tetragonal V-Mo compound VMo8(110) surface (I4/mmm), d_slab = 13.2 Å by r2SCAN+SOC => surface energy 2.96 J/m²